Simulation summary

Calculations on a Zn atom (bonded to 5 O; 3.75 Å from the defect) at an O vacancy (charge +2; the missing O was bonded to 3 In; nearest metals In at 2.3 Å, In at 2.6 Å, In at 2.6 Å, Zn at 2.9 Å and In at 2.9 Å) in amorphous In-Ga-Zn oxide (In:Ga:Zn = 5:1:3) with HSE06 on r²SCAN geometries (remark: such values missed their lab check; a learned potential made the glass) yield a quadrupole coupling C_Q of ⁶⁷Zn of 15.8 MHz.
Calculations on a Zn atom (bonded to 4 O and 1 H; to 4 O without the defect; 1.83 Å from the defect) at interstitial H (charge -1; as H on metal; nearest metals Zn at 1.7 Å, Zn at 1.8 Å, Zn at 2.5 Å, Zn at 2.6 Å and Zn at 3.0 Å) in amorphous indium zinc oxide with an atomic In:Zn ratio of 1:3 with LAK on r²SCAN geometries (remark: such values missed their lab check; a learned potential made the glass; usually not the lowest form at this charge; includes a lasting rearrangement of the glass) yield a quadrupole coupling C_Q of ⁶⁷Zn of -4.5 MHz.
With HSE06 on r²SCAN geometries, we obtain for a Zn atom (bonded to 4 O; 3.81 Å from the defect) at an O vacancy (charge 0; the missing O was bonded to 1 In, 2 Ga and 1 Zn; nearest metals Ga at 1.5 Å, In at 1.9 Å, Zn at 2.0 Å, Ga at 2.4 Å and In at 3.2 Å) in amorphous InGaZnO_x (In/Ga/Zn molar ratio 2/1/3) (remark: such values missed their lab check; a learned potential made the glass; the sign means little, as η is near 1) a quadrupole coupling C_Q of ⁶⁷Zn of -14.7 MHz.
Calculations on a Zn atom (bonded to 4 O; 3.33 Å from the defect) at an O vacancy holding two H (charge +2; as one H on metal and a hydroxyl; the missing O was bonded to 1 In, 1 Ga and 1 Zn; nearest metals Zn at 1.7 Å, Ga at 2.0 Å, In at 2.8 Å, Zn at 3.3 Å and Zn at 3.3 Å) in amorphous In-Ga-Zn oxide (In:Ga:Zn = 5:1:6) with HSE06 on r²SCAN geometries (remark: such values missed their lab check; a learned potential made the glass) yield a quadrupole coupling C_Q of ⁶⁷Zn of 23.6 MHz.
With r2SCAN, we obtain for a Zn atom (bonded to 4 O; 3.11 Å from the defect) at interstitial H (charge +1; as a hydroxyl; nearest metals In at 2.5 Å, Zn at 2.7 Å, In at 2.8 Å, Ga at 2.9 Å and In at 3.1 Å) in amorphous InGaZnO_x (In/Ga/Zn molar ratio 2/1/2) (remark: such values missed their lab check; a learned potential made the glass) a quadrupole coupling C_Q of ⁶⁷Zn of -9.6 MHz and a field-gradient asymmetry η of 0.33.
With r²SCAN with semicore states, we obtain for a Zn atom (bonded to 4 O at 1.91 to 2.03 Å) (the 2nd highest in coupling of 3 such) in amorphous indium zinc oxide with an atomic In:Zn ratio of 1:1 (no defects, quench #1) (remark: such values missed their lab check; a learned potential made the glass) a quadrupole coupling C_Q of ⁶⁷Zn of 11.3 MHz.
Calculations on a Zn atom (bonded to 4 O; 3.40 Å from the defect) at interstitial H (charge -1; as H on metal; nearest metals In at 1.9 Å, In at 2.0 Å, In at 2.7 Å, Zn at 2.9 Å and In at 3.2 Å) in amorphous InGaZnO_x (In/Ga/Zn molar ratio 3/1/1) with LAK on r²SCAN geometries (remark: such values missed their lab check; a learned potential made the glass; usually not the lowest form at this charge; includes a lasting rearrangement of the glass) yield a quadrupole coupling C_Q of ⁶⁷Zn of 32.7 MHz.
Calculations on a Zn atom (bonded to 4 O; 2.68 Å from the defect) at an O vacancy holding two H (charge +2; as one H on metal and a hydroxyl; the missing O was bonded to 2 In and 2 Zn; nearest metals Zn at 1.8 Å, In at 2.1 Å, In at 2.4 Å, Zn at 3.0 Å and Ga at 3.4 Å) in amorphous InGaZnO_x (In/Ga/Zn molar ratio 1/1/2) with LAK on r²SCAN geometries (remark: such values missed their lab check; a learned potential made the glass) yield a quadrupole coupling C_Q of ⁶⁷Zn of 21.0 MHz.
Calculations on a Zn atom (bonded to 4 O; 3.36 Å from the defect) at an O vacancy (charge 0; the missing O was bonded to 1 Ga and 3 Zn; nearest metals Zn at 1.5 Å, Ga at 1.6 Å, Zn at 2.2 Å, Zn at 2.6 Å and Zn at 2.8 Å) in amorphous In-Ga-Zn oxide (In:Ga:Zn = 1:1:4) with HSE06 on r²SCAN geometries (remark: such values missed their lab check; a learned potential made the glass; includes a lasting rearrangement of the glass) yield a quadrupole coupling C_Q of ⁶⁷Zn of -18.9 MHz.
With HSE06 on r²SCAN geometries, we obtain for a Zn atom (bonded to 4 O at 1.92 to 2.04 Å) in a-InGaZnO$_4$ at a low density of 5.53 g/cm³ (no defects, quench #7) (remark: such values missed their lab check; a learned potential made the glass) a quadrupole coupling C_Q of ⁶⁷Zn of -9.0 MHz.
Calculations on a Zn atom (bonded to 5 O; to 4 O without the defect; 2.40 Å from the defect) at interstitial H (charge +1; as a hydroxyl; nearest metals Zn at 2.4 Å, In at 2.5 Å, In at 2.7 Å, Ga at 3.0 Å and In at 3.0 Å) in amorphous In-Ga-Zn oxide (In:Ga:Zn = 3:1:2) with HSE06 on r²SCAN geometries (remark: such values missed their lab check; a learned potential made the glass; the sign means little, as η is near 1) yield a quadrupole coupling C_Q of ⁶⁷Zn of -16.3 MHz.
Calculations on a Zn atom (bonded to 4 O at 1.88 to 2.03 Å) in amorphous indium zinc oxide with an atomic In:Zn ratio of 2:1 (no defects, quench #1) with r2SCAN (remark: such values missed their lab check; a learned potential made the glass) yield a quadrupole coupling C_Q of ⁶⁷Zn of 30.6 MHz and a field-gradient asymmetry η of 0.83.
Calculations on a Zn atom (bonded to 4 O; 2.94 Å from the defect) at an O vacancy (charge +2; the missing O was bonded to 4 Zn; nearest metals Zn at 1.9 Å, Zn at 2.0 Å, Zn at 2.1 Å, Zn at 2.5 Å and Zn at 2.9 Å) in amorphous In-Zn oxide (In:Zn = 1:5) with HSE06 on r²SCAN geometries (remark: such values missed their lab check; a learned potential made the glass) yield a quadrupole coupling C_Q of ⁶⁷Zn of 17.7 MHz.
With r2SCAN, we obtain for a Zn atom (bonded to 5 O; to 4 O without the defect; 3.62 Å from the defect) at an O vacancy (charge 0; the missing O was bonded to 2 In and 3 Zn; nearest metals Zn at 2.0 Å, In at 2.0 Å, Zn at 2.1 Å, In at 2.2 Å and Zn at 2.5 Å) in amorphous indium zinc oxide with an atomic In:Zn ratio of 1:2 (remark: such values missed their lab check; a learned potential made the glass; it may ionize in a larger cell) a quadrupole coupling C_Q of ⁶⁷Zn of -11.8 MHz and a field-gradient asymmetry η of 0.48.
Calculations on a Zn atom (bonded to 4 O at 1.88 to 2.10 Å) in amorphous Ga-Zn oxide (Ga:Zn = 1:1) (defect-free, quenched sample 1) with r2SCAN (remark: such values missed their lab check; a learned potential made the glass) yield a quadrupole coupling C_Q of ⁶⁷Zn of -23.8 MHz and a field-gradient asymmetry η of 0.80.
Calculations on a Zn atom (bonded to 4 O; 3.74 Å from the defect) at interstitial H (charge +1; as a hydroxyl; nearest metals Zn at 2.5 Å, Zn at 2.7 Å, Zn at 2.8 Å, Ga at 2.8 Å and Ga at 3.1 Å) in amorphous gallium zinc oxide with an atomic Ga:Zn ratio of 1:2 with LAK on r²SCAN geometries (remark: such values missed their lab check; a learned potential made the glass; includes a lasting rearrangement of the glass) yield a quadrupole coupling C_Q of ⁶⁷Zn of 22.8 MHz.
Calculations on a Zn atom (bonded to 3 O; 2.57 Å from the defect) at interstitial H (charge -1; as a hydroxyl; nearest metals Zn at 2.4 Å, Zn at 2.4 Å, Zn at 2.6 Å, Zn at 2.6 Å and Zn at 3.3 Å) in amorphous gallium zinc oxide with an atomic Ga:Zn ratio of 1:5 with LAK on r²SCAN geometries (remark: such values missed their lab check; a learned potential made the glass; it may ionize in a larger cell; metals trap two of the electrons, and in HSE06 such forms are almost never as stable as charge +1; includes a lasting rearrangement of the glass) yield a quadrupole coupling C_Q of ⁶⁷Zn of 56.1 MHz.
Calculations on a Zn atom (bonded to 5 O; 2.91 Å from the defect) at an O vacancy holding two H (charge +2; as one H on metal and a hydroxyl; the missing O was bonded to 3 Ga; nearest metals Ga at 1.6 Å, Ga at 2.0 Å, Ga at 2.3 Å, Zn at 3.1 Å and Ga at 3.2 Å) in amorphous gallium zinc oxide with an atomic Ga:Zn ratio of 2:1 with HSE06 on r²SCAN geometries (remark: such values missed their lab check; a learned potential made the glass; the sign means little, as η is near 1) yield a quadrupole coupling C_Q of ⁶⁷Zn of -16.8 MHz.
With LAK on r²SCAN geometries, we obtain for a Zn atom (bonded to 4 O; 3.32 Å from the defect) at interstitial H (charge -1; as H on metal; nearest metals Zn at 1.7 Å, In at 1.8 Å, Ga at 2.8 Å, In at 3.2 Å and Zn at 3.2 Å) in amorphous InGaZnO_x (In/Ga/Zn molar ratio 1/3/2) (remark: such values missed their lab check; a learned potential made the glass; the structure isn't a minimum in HSE06; usually not the lowest form at this charge; the sign means little, as η is near 1) a quadrupole coupling C_Q of ⁶⁷Zn of 24.4 MHz.
Calculations on a Zn atom (bonded to 4 O; to 5 O without the defect; 3.62 Å from the defect) at an O vacancy holding two H (charge +2; as one H on metal and a hydroxyl; the missing O was bonded to 1 In, 1 Ga and 2 Zn; nearest metals Ga at 1.9 Å, Zn at 2.0 Å, Zn at 2.2 Å, In at 3.1 Å and Ga at 3.5 Å) in amorphous In-Ga-Zn oxide (In:Ga:Zn = 1:3:6) with r2SCAN (remark: such values missed their lab check; a learned potential made the glass; the sign means little, as η is near 1) yield a quadrupole coupling C_Q of ⁶⁷Zn of 18.3 MHz and a field-gradient asymmetry η of 0.95.